First-principles data

U4BN3 (space group R-3m) by DFT (r2SCAN) -> site magnetic moment (max.) 1.30 Bohr magnetons, magnetisation μ0M 0.00 T, absolute value of the spin polarization at EF 0.0 %, lowest energy among non-FM spin configurations, referenced to FM -7 meV per magnetic atom